Task: estimate the LAK on r²SCAN geometries result for an In atom (neighbours O at 2.11, 2.12, 2.15, 2.18 and 2.24 Å; nearest metal Ga at 3.00 Å; 2.11 Å from the defect) at an O vacancy (charge +1; the missing O was bonded to 3 In; nearest metals In at 2.0 Å, In at 2.1 Å, In at 2.3 Å, In at 3.3 Å and Ga at 3.6 Å) in In-Ga-Zn oxide (amorphous, 3:1:1 metal atomic ratio) (remark: a learned potential made the glass; it may ionize in a larger cell; this form is never the stable one in HSE06).
Answer: s-like net spin within the atom's PAW radius 0.038 electrons, p-orbital spin population in the atom's PAW sphere 0.031 electrons and l = 2 spin population in the atom's PAW augmentation sphere 0.009 electrons

Task: estimate the HSE06 result for N replacing O (N$_{\mathrm{O}}$) in C-type scandium oxide (energetically preferred configuration in each charge state) (remark: not checked against measurements).
Answer: charge-state +2 relaxation volume, Fermi level pinned to the valence band edge 5.5 Å3 and relaxation volume in charge state +2 with the Fermi level at the conduction band minimum 8.1 Å3

Task: estimate the one-shot HSE06 on r²SCAN+rVV10 orbitals and geometries result for a vacuum-separated ZrO$_2$ (100) slab containing 6 cation planes and constructed from the nonpolar orthorhombic structure (space group Pbcn) (indices based on a 5.0 × 5.6 × 5.2 Å unit cell, +1.5% in-plane biaxial strain, no adsorbates) (remark: this method missed its lab check; the Pbcn crystal isn't quite a minimum; the k-mesh can miss a band edge).
Answer: mean bulk-based ionization potential (IP) of the top and bottom surfaces 8.55 eV

Q: What does rev-vdW-DF2 give for the reaction Al(dmap)(CH3)2* → Al(dmap)(CH3)* + CH3* on Al-terminated θ-CuAl2(001) (dmap: 1-dimethylamino-2-propoxide)?
A: The d(Al–C) at the transition state for the bond being cleaved is 2.67 Å, the ν‡ (magnitude of the imaginary frequency, fixed slab) is 93 cm⁻¹, the net QTAIM charge on the adsorbate in the transition state is -0.66 e and the zero-point energy contribution to the forward activation barrier is 0.00 eV.

Q: What does transition-state theory with Eckart tunneling on PBE0-D3(BJ)//ωB97X-D3(BJ) (ωB97X-V for some structures) give for the gas-phase oxidative addition MoCp(CO)(NO) + CH3OH → MoH(CH3O)Cp(CO)(NO) (remark: the same calculation in ωB97M-V missed its lab check on rates; may be far slower at low pressure)?
A: The log₁₀ of the second-order rate constant (cm³ molecule⁻¹ s⁻¹) in the infinite-pressure limit at 100 °C is -13.3, the log₁₀ of the second-order rate constant (cm³ molecule⁻¹ s⁻¹) in the infinite-pressure limit at 200 °C is -13.7, the log₁₀ of the second-order rate constant (cm³ molecule⁻¹ s⁻¹) in the infinite-pressure limit at 300 °C is -13.8 and the log₁₀ of the second-order rate constant (cm³ molecule⁻¹ s⁻¹) in the infinite-pressure limit at 400 °C is -13.9.

Q: What does B2GP-PLYP-D3(BJ)//ωB97X-D3(BJ) give for the gas-phase ion-pair formation e⁻ + iPr → CMe2⁺ + H⁻ + e⁻ (parent molecule: isopropyl radical) (remark: not checked against measurements)?
A: The minimum energy thermochemically required for the reaction at 0 K is 11.35 eV.

Task: estimate the r²SCAN+rVV10 result for the band of the antisymmetric Si-H stretch of SiH3 bonded to Si (2 modes per cell) at the reacting site before the step Si2H5* → SiH* + SiH4(g) (at two bonded surface atoms (Si-Si2H5 and Si-H)) on otherwise H-covered Si(110) (1.3 nm² cell).
Answer: intensity-weighted mean harmonic frequency 2219 cm⁻¹, anharmonic frequency (Morse estimate) 2142 cm⁻¹ and harmonic vibrational frequency upon H-to-D isotopic substitution 1603 cm⁻¹

Task: estimate the r²SCAN + Boltzmann transport with a constant mean free path result for Li$_7$Ge$_2$ in #65 (at the r2SCAN equilibrium geometry, lattice constants ordered c < a < b) (remark: this method missed its lab check; so anisotropic that a polycrystal's value can lie far from the mean).
Answer: normal Hall coefficient at 295 K (low field along a, negative for n-type conduction) -13.2 ×10⁻¹⁰ m³/C, low-field Hall coefficient R$_0$ for H ∥ b at T = 295 K -10.2 ×10⁻¹⁰ m³/C, low-field ordinary Hall coefficient R$_H$ at 295 K for B ∥ c 15.0 ×10⁻¹⁰ m³/C and low-field ordinary Hall constant at 295 K, averaged over field directions (positive if hole-like) -2.80 ×10⁻¹⁰ m³/C

Task: estimate the r2SCAN result for the F–N complex (F$_{\mathrm{O}}$–N$_{\mathrm{O}}$) in HfO$_2$ (hafnium oxide) in #29 (charge +2, at a 3-fold site of O, C1 symmetry, local vibrational mode: the only one) (remark: its lab check passed, but had no case like this; may lie within the host's longitudinal optical band).
Answer: harm. freq. 799 cm⁻¹

Q: What does BEEF-vdW on rev-vdW-DF2 geometries give for an ordered monolayer of the silanetriol C11H26O4Si (O-H* + R-Si(OH)3 → O-Si(OH)2R* + H2O, R = 11-hydroxyundecyl) on hydroxylated α-Al$_2$O$_3$(0001) (15.3 bridging OH/nm²) (remark: this kind of calculation missed its lab check; the silanes aren't cross-linked)?
A: The packing density with the lower energy per molecule (3.41 vs. 5.11) is 3.41 molecules/nm².

Q: What does rev-vdW-DF2 give for Ti(N(CH3)2)2(C2H5)Cl adsorbed on Al-terminated Al3Ti(110)?
A: The shortest Ti-Al distance (adsorbate Ti, surface Al) is 2.80 Å, the shortest adsorbate-surface Ti-Ti bond length is 2.86 Å, the shortest C-Al distance (adsorbate C, surface Al) is 2.43 Å, the shortest N-Al distance (adsorbate N, surface Al) is 1.96 Å, the shortest Cl-Al distance (adsorbate Cl, surface Al) is 2.44 Å and the longest intra-adsorbate Ti-C bond length is 2.52 Å.

Task: estimate the RPBE//rev-vdW-DF2 result for the reaction SiCl2I2* → SiClI2* + Cl* on Si-terminated TiSi(210) (axes b < c < a) (remark: not checked against measurements; an adsorbate has partly split).
Answer: Δ$_r$E for separately adsorbed species -0.93 eV